{"compound": "RbSbTeO6", "space_group": "P-31c", "method": "r2SCAN", "modulus of rigidity [GPa]": 28, "Young's modulus [GPa]": 72}
{"compound": "nickel bismuthide (NiBi)", "space_group": "Cmcm, no. 63", "method": "LDA", "modulus of rigidity [GPa]": 37, "Young's modulus [GPa]": 99}
{"compound": "Co₂NS₄", "space_group": "Pca2₁, no. 29", "method": "r2SCAN+rVV10", "modulus of rigidity [GPa]": 34, "Young's modulus [GPa]": 85}
{"compound": "Ca-Ni-Al compound CaNi₄Al", "space_group": "Cmmm, no. 65", "method": "PBEsol", "modulus of rigidity [GPa]": 67, "Young's modulus [GPa]": 173}
{"compound": "NaTi₁₂B₆O₆N₆", "space_group": "P-62m, no. 189", "method": "r2SCAN", "modulus of rigidity [GPa]": 68.7, "Young's modulus [GPa]": 174}
{"compound": "thallium bismuth oxide (TlBiO₂)", "space_group": "C2/c, no. 15", "method": "r2SCAN", "modulus of rigidity [GPa]": 12, "Young's modulus [GPa]": 29}
{"compound": "actinium oxide (Ac₃O₄)", "space_group": "P-3m1, no. 164", "method": "r2SCAN", "modulus of rigidity [GPa]": 29, "Young's modulus [GPa]": 77}
{"compound": "sodium bismuth sulfide (NaBiS₂)", "space_group": "P4₁2₁2, no. 92", "method": "r2SCAN+rVV10", "modulus of rigidity [GPa]": 26, "Young's modulus [GPa]": 62}
{"compound": "TiC", "space_group": "P63/mmc", "method": "r2SCAN", "modulus of rigidity [GPa]": 163, "Young's modulus [GPa]": 404, "expt.": "TiC (Fm-3m): shear modulus = 193.1 GPa; TiC (fcc, Fm-3m): Young's modulus = 470 GPa"}
{"compound": "Be₂Ga₂V₆O₂₀·H₂O", "space_group": "P1, no. 1", "method": "r2SCAN", "modulus of rigidity [GPa]": 14, "Young's modulus [GPa]": 30}
{"compound": "V-Mn compound VMn", "space_group": "Pm-3m, no. 221", "method": "r2SCAN", "modulus of rigidity [GPa]": 81, "Young's modulus [GPa]": 187}
{"compound": "iron titanium tin oxide (FeTi₄Sn₃O₁₆)", "space_group": "Cmmm, no. 65", "method": "r2SCAN+U", "modulus of rigidity [GPa]": 100, "Young's modulus [GPa]": 258}
{"compound": "manganese niobium oxide (Mn₄Nb₂O₉)", "space_group": "P-3c1, no. 165", "method": "r2SCAN+U", "modulus of rigidity [GPa]": 54, "Young's modulus [GPa]": 144}
{"compound": "lanthanum rhodium gold silicide (LaRhAuSi)", "space_group": "Cmcm, no. 63", "method": "PBEsol", "modulus of rigidity [GPa]": 38, "Young's modulus [GPa]": 104}
{"compound": "Ca3NF3", "space_group": "Pm-3m", "method": "r2SCAN+rVV10", "modulus of rigidity [GPa]": 58, "Young's modulus [GPa]": 142}
{"compound": "Er-Ni-Al compound ErNi₂Al", "space_group": "P6₃/mmc, no. 194", "method": "r2SCAN", "modulus of rigidity [GPa]": 49, "Young's modulus [GPa]": 128}
{"compound": "Rb₆BaBi₄Hf₄O₁₈", "space_group": "P2/m, no. 10", "method": "PBEsol", "modulus of rigidity [GPa]": 27, "Young's modulus [GPa]": 66}
{"compound": "calcium palladium antimonide (Ca₂Pd₂Sb)", "space_group": "P4/mbm, no. 127", "method": "r2SCAN", "modulus of rigidity [GPa]": 21, "Young's modulus [GPa]": 57}
{"compound": "Sc₃AsS₃", "space_group": "I4₁32, no. 214", "method": "r2SCAN+rVV10", "modulus of rigidity [GPa]": 47, "Young's modulus [GPa]": 116}
{"compound": "aluminum nitride (Al₂N)", "space_group": "R3m, no. 160", "method": "r2SCAN", "modulus of rigidity [GPa]": 63, "Young's modulus [GPa]": 163}
{"compound": "Ti₅C₃O₂", "space_group": "C2/m, no. 12", "method": "r2SCAN", "modulus of rigidity [GPa]": 165, "Young's modulus [GPa]": 403}
{"compound": "MnO(SeO₄)", "space_group": "C2/c, no. 15", "method": "r2SCAN+U+rVV10", "modulus of rigidity [GPa]": 50, "Young's modulus [GPa]": 125}
{"compound": "silicon triboride (SiB₃)", "space_group": "Imma, no. 74", "method": "r2SCAN", "modulus of rigidity [GPa]": 139, "Young's modulus [GPa]": 325}
{"compound": "Hg2Ni3O8", "space_group": "C2/m", "method": "r2SCAN+U", "modulus of rigidity [GPa]": 47, "Young's modulus [GPa]": 129}